First-principles data

* ε-FeSi (space group P2_13), (111) in-plane biaxial strain of +2%, no out-of-plane cell relaxation: GW (G0W0 from PBE) (remark: doubtful: the step to a band edge, which was taken from another method's bands, may not hold here) computed band gap 0.26 eV; vs measured: unstrained FeSi (B20 (ε), P213): band gap 0.05 eV
* ScAgI4 (space group P2/m): PBE+D3(BJ) computed band gap 0.81 eV
* TaNbS5 (space group Pmm2): GGA-PBE (remark: doubtful: it relaxed to a cell whose proportions differ from the given one's by over 8%) computed band gap 0.80 eV
* GaAl2AsSb2 (space group Imm2), P = 4.5 GPa: GGA-PBEsol computed band gap 0.56 eV
* MoReS4 (space group P-6m2): vdW-DF computed band gap 0.00 eV
* NiAu2CdZn4 (space group R-3m): MS2 computed band gap 0.00 eV
* ZrWN2 (space group P-6), -3% biaxial strain in the (0001) plane: r²SCAN computed band gap 0.00 eV
* L11 CoPt (space group R-3m), no spin: GGA-PBEsol computed band gap 0.00 eV; vs measured: CoPt (phase not stated): band gap 0 eV (metallic, no gap)
* ordered YIn0.5Ga0.5O3 (space group R3): HSE06@PBE computed band gap 4.50 eV
* YAl3O6 (space group R3): HSE06@PBE computed band gap 6.72 eV
* BAs (space group Fmm2): HSE computed band gap 0.38 eV; vs measured: BAs (zincblende, F-43m): band gap 1.82 eV
* Cu2O (space group Pn-3m), uniaxial strain ε = +2% along [111]: r²SCAN computed band gap 0.79 eV; vs measured: unstrained Cu2O (Pn-3m): band gap 2.0 eV (bulk)